Cs4BeAsP (R3m) by vdW-DF3-opt1 -> volume 39.5 Å³ per atom
Hf3Zr3GaBi2 (P-62m) by r²SCAN -> volume 22.3 Å³ per atom
InAl3P3Sb (Cm) by PET-OMAD-S (machine-learned potential) -> volume 23.6 Å³ per atom
Ir2Sb2SeS (P21) by r²SCAN -> volume 19.4 Å³ per atom
ZrTi2Co2Si3 (Cmcm) by MACE-MPA-0 (machine-learned potential) -> volume 14.3 Å³ per atom
BaZn2Ga5 (Immm) by PBEsol -> volume 19.7 Å³ per atom
Zr2InN (Cmcm) by r²SCAN -> volume 17.2 Å³ per atom
Fr2Tl3I5 (C2/m) by HSE06 -> volume 52.8 Å³ per atom